DFT results

Q: What does optB88-vdW//rev-vdW-DF2 give for the reaction MoH2Cp2(g) + 2 SiH4(g) → MoSi2(s) + CpH(g) + 5/2 C2H2(g) + 9/2 H2(g) (remark: this method missed its lab check, putting depositions too far uphill)?
A: The electronic reaction energy is 3.89 eV, the reaction free energy with each gas at 1 bar (200 °C) is 0.28 eV, the reaction free energy with each gas at 1 bar (300 °C) is -0.40 eV and the reaction free energy with each gas at 1 bar (400 °C) is -1.10 eV.

Task: estimate the r²SCAN result for W on Ga's site with added H near the interface of amorphous SiO2 on β-Ga2O3(-201) (2.6 Å into the β-Ga2O3 from interface 1) (remark: one site in one model; this method missed its lab check).
Answer: O-H bond length (charge state +3) 1.011 Å, harmonic O-H stretch wavenumber (charge state +3) 2834 cm-1, anharmonic O-H stretch wavenumber (charge state +3) 2344 cm-1, harmonic O-D stretch wavenumber (charge state +3) 2063 cm-1 and anharmonic O-D stretch wavenumber (charge state +3) 1816 cm-1

Q: What does r²SCAN give for the Si-F pair (Si_La–F_O) in A-La2O3 (charge 0, at a 4-fold site of O, C1 but nearly Cs symmetry, atom: the defect's F, with 3 La and 2 O as neighbours)?
A: The single-atom (Einstein) wavenumber (stiffest axis, with all other atoms held) is 301 cm-1, the single-atom (Einstein) wavenumber (middle axis, with all other atoms held) is 258 cm-1 and the single-atom (Einstein) wavenumber (softest axis, with all other atoms held) is 215 cm-1.

Q: What does harmonic transition-state theory on optB88-vdW//rev-vdW-DF2 give for the bond-breaking step N2O* → N2* + oxygen adatom on molybdenum (110) with a preadsorbed N(CH3)2 density of 4.5 nm⁻² (1.12 nm² surface supercell) (remark: the same calculation in rev-vdW-DF2 missed its lab check on clean surfaces' barriers; the barrier may be far too high, as the path may not begin at the reactant's lowest pose; the barrier may be far too high, as the top wasn't joined to the reactant; no saddle, as the path falls straight to the products)?
A: The log10 of the backward rate constant in s⁻¹ (300 °C, per site at unit coverages) is -20.2.

Task: estimate the HSE result for a P vacancy near the interface of Al2O3 on In-terminated InP(001) (1.9 Å into the InP from interface 2, the lower cation-terminated (001) face of InP against Al2O3, at a site bonded to 4 In) (remark: one site in one model; this method missed its lab check).
Answer: effective correlation energy U (charge -2) -0.03 eV

Q: What does DD-PBE0 on HSE06 geometries give for P on Si's site next to interstitial H in HfSiO4 (I41/amd) (charge -1, spin 1/2, about C1 symmetry, nucleus: P with 1 H at 1.40 Å and 4 O at 1.69 to 1.78 Å, part of the defect and with the most spin) (remark: this charge is never the stable one; the isotropic part lacks core polarization)?
A: The isotropic ³¹P hyperfine coupling a is 2374 MHz and the axial ³¹P hyperfine coupling b (A∥ = a + 2b) is 139 MHz.

Q: What does LAK on r2SCAN geometries give for an In atom (bonded to 6 O; 3.81 Å from the defect) at interstitial H (charge -1; as H on metal; nearest metals Zn at 1.7 Å, In at 1.9 Å, Zn at 2.8 Å, Zn at 3.0 Å and Zn at 3.4 Å) in a-In-Zn-O (cation ratio In:Zn = 2:1) (remark: such values missed their lab check, which had only other elements; a learned potential made the glass; usually not the lowest form at this charge; includes a lasting rearrangement of the glass)?
A: The quadrupole coupling C_Q of ¹¹⁵In is -169 MHz.

Q: What does rev-vdW-DF2 give for the reaction H2* → 2 H* on Al-terminated Al3Ta(110) precovered with 21.5 H per nm² (1.4 nm² surface supercell) (remark: not checked against measurements; the layer rearranges into a higher form than its reference, and a lower one may exist; the layer is metastable; the products may have a lower form, or attract)?
A: The reaction energy (each species adsorbed separately) is 0.66 eV.

Task: estimate the PBE0-D3(BJ)//ωB97X-D3(BJ) result for the gas-phase dissociative ionization e⁻ + PdF(acac) → PdF + acac⁺ (rearranged) + 2 e⁻ (acac: acetylacetonato) (remark: not checked against measurements).
Answer: thermochemical threshold energy at 0 K 11.15 eV

Task: estimate the GGA-PBEsol result for a lone Mo atom adsorbed on Ag(111) with both in-plane lattice constants expanded by 3% (remark: not checked against measurements).
Answer: hopping diffusion barrier in the easiest direction 0.033 eV

Q: What does RPBE//r2SCAN+rVV10 give for the reaction SnBr4* → Sn vacancy + SnBr4(g) at a top Sn atom (originally bonded to 6 F) on SnF4(001) (1.65 nm² cell) (remark: not checked against measurements; a state may be metastable)?
A: The desorption energy of the etch product is -0.29 eV.

Task: estimate the HSE result for the Zn-La pair (Zn_Al–La_Al) in alpha-Al2O3 (charge 0, spin 1/2, about C1 symmetry, nucleus: Al with 6 O at 1.80 to 1.98 Å, 1.97 Å from the atom with the most spin) (remark: the isotropic part lacks core polarization).
Answer: isotropic ²⁷Al hyperfine coupling a -14.5 MHz and axial ²⁷Al hyperfine coupling b (A∥ = a + 2b) 0.63 MHz